Simulation summary

At the r²SCAN+rVV10 level, GaS on Bi2Se3 shows an interfacial binding energy (Eb) of 12.8 meV/Å², an interlayer distance d of 3.44 Å and an interface dipole Δ of -0.0624 eV.
At the r²SCAN+rVV10 level, the PtSeS/In2Se3-tet vdW heterojunction shows an interfacial binding energy (Eb) of 13.1 meV/Å², an interlayer distance d of 3.39 Å and an interface dipole Δ of 0.120 eV.
According to r²SCAN+rVV10, the MgCl2/Sb2Te3 vdW heterojunction has an interfacial binding energy (Eb) of 10.1 meV/Å², an interlayer distance d of 3.67 Å and an interface dipole Δ of -0.0871 eV.
At the r²SCAN+rVV10 level, the WSSe/MoTeSe vdW heterojunction shows an interfacial binding energy (Eb) of 17.6 meV/Å², an interlayer distance d of 3.53 Å and an interface dipole Δ of -0.0618 eV.
At the r²SCAN+rVV10 level, the GaS/WS2 vdW heterojunction shows an interfacial binding energy (Eb) of 15.1 meV/Å², an interlayer distance d of 3.49 Å and an interface dipole Δ of -0.0359 eV.
At the r²SCAN+rVV10 level, the PtTeS/ZrNBr vdW heterojunction shows an interfacial binding energy (Eb) of 13.8 meV/Å², an interlayer distance d of 3.41 Å and an interface dipole Δ of 0.144 eV.
At the r²SCAN+rVV10 level, the CH/PtSeTe vdW heterojunction shows an interfacial binding energy (Eb) of 13.4 meV/Å², an interlayer distance d of 3.02 Å and an interface dipole Δ of -0.120 eV.
At the r²SCAN+rVV10 level, the SiH/Sb2Te3 vdW heterojunction shows an interfacial binding energy (Eb) of 8.68 meV/Å², an interlayer distance d of 2.89 Å and an interface dipole Δ of -0.0227 eV.
According to r²SCAN+rVV10, the CF/PbBi2Te4 vdW heterojunction has an interfacial binding energy (Eb) of 11.9 meV/Å² and an interlayer distance d of 3.30 Å.
According to r²SCAN+rVV10, the ZrNCl/InSe vdW heterojunction has an interfacial binding energy (Eb) of 11.4 meV/Å², an interlayer distance d of 3.39 Å and an interface dipole Δ of -0.0785 eV.
According to r²SCAN+rVV10, the BiOI/SnS vdW heterojunction has an interfacial binding energy (Eb) of 14.1 meV/Å², an interlayer distance d of 3.60 Å and an interface dipole Δ of -0.0629 eV.
According to r²SCAN+rVV10, the BiTeBr/ZrSeS vdW heterojunction has an interfacial binding energy (Eb) of 10.8 meV/Å², an interlayer distance d of 3.39 Å and an interface dipole Δ of -0.0570 eV.
According to r²SCAN+rVV10, the TiNBr/HfNCl vdW heterojunction has an interfacial binding energy (Eb) of 11.8 meV/Å², an interlayer distance d of 3.41 Å and an interface dipole Δ of 0.0224 eV.
According to r²SCAN+rVV10, ZrSeS on BiTeI has an interfacial binding energy (Eb) of 11.6 meV/Å², an interlayer distance d of 3.52 Å and an interface dipole Δ of 0.0709 eV.
At the r²SCAN+rVV10 level, the WSe2/WSTe vdW heterojunction shows an interfacial binding energy (Eb) of 18.1 meV/Å², an interlayer distance d of 3.75 Å and an interface dipole Δ of 0.0810 eV.
At the r²SCAN+rVV10 level, GeI2 on MoSi2N4 shows an interfacial binding energy (Eb) of 14.0 meV/Å², an interlayer distance d of 3.49 Å and an interface dipole Δ of 0.0733 eV.
At the r²SCAN+rVV10 level, the ZrSe2/WTeSe vdW heterojunction shows an interfacial binding energy (Eb) of 15.7 meV/Å², an interlayer distance d of 3.44 Å and an interface dipole Δ of 0.104 eV.
According to r²SCAN+rVV10, the WSi2N4/HfSe3 vdW heterojunction has an interfacial binding energy (Eb) of 18.5 meV/Å², an interlayer distance d of 3.42 Å and an interface dipole Δ of -0.0858 eV.
At the r²SCAN+rVV10 level, the CdPSe3/BiOBr vdW heterojunction shows an interfacial binding energy (Eb) of 11.4 meV/Å², an interlayer distance d of 3.54 Å and an interface dipole Δ of 0.0145 eV.
According to r²SCAN+rVV10, the Ca(OH)2/W0.5Mo0.5S2 vdW heterojunction has an interfacial binding energy (Eb) of 13.8 meV/Å², an interlayer distance d of 2.37 Å and an interface dipole Δ of -0.158 eV.
According to r²SCAN+rVV10, the MgI2/SnS2 vdW heterojunction has an interfacial binding energy (Eb) of 10.2 meV/Å², an interlayer distance d of 3.61 Å and an interface dipole Δ of -0.0601 eV.
At the r²SCAN+rVV10 level, the YOI/BiTeI vdW heterojunction shows an interfacial binding energy (Eb) of 10.1 meV/Å², an interlayer distance d of 3.80 Å and an interface dipole Δ of -0.0396 eV.
At the r²SCAN+rVV10 level, ZrSSe on Mo0.5W0.5Se2 shows an interfacial binding energy (Eb) of 15.7 meV/Å², an interlayer distance d of 3.49 Å and an interface dipole Δ of 0.0988 eV.
According to r²SCAN+rVV10, the PtO2/GaGeTe vdW heterojunction has an interfacial binding energy (Eb) of 15.3 meV/Å², an interlayer distance d of 3.16 Å and an interface dipole Δ of 0.332 eV.